Calculated properties

Task: estimate the RPBE//rev-vdW-DF2 result for the cyclo-CH(O)CHCHCHCH adsorption structure on Rh(100) (remark: the same calculation in rev-vdW-DF2 missed its lab check).
Answer: formation energy w.r.t. H2O(g) + CH4(g) + H2(g) 6.51 eV

Q: What does RPBE//rev-vdW-DF2 give for the NH2NH adsorbate on Ir(111) precovered with acetylacetonate (acac) at an areal density of 3.1 nm⁻² (1.61 nm² cell, acac: acetylacetonate) (remark: the same calculation in rev-vdW-DF2 missed its lab check on clean surfaces; the layer rearranges into a higher form than its reference, and a lower one may exist; the layer has a lower arrangement that the search missed; the search may have missed a lower arrangement of the layer)?
A: The reaction energy of formation from gaseous NH3 and gaseous H2 is 2.23 eV.

Task: estimate the RPBE//rev-vdW-DF2 result for CHCHC adsorbed on Al-terminated Ni2Al3(10-11) (remark: the same calculation in rev-vdW-DF2 missed its lab check).
Answer: reaction energy of formation from gaseous CH4 and gaseous H2 3.87 eV

Task: estimate the rev-vdW-DF2 result for Al(N(CH3)2)Cp adsorbed on Al/Ru-terminated RuAl(110) (remark: this method missed its lab check; an adsorbate's ring lies on the surface, and has nearly left its metal; some starts fell apart, so it may be short-lived).
Answer: formation energy referenced to solid Al and gas-phase CH4, NH3 and H2 4.38 eV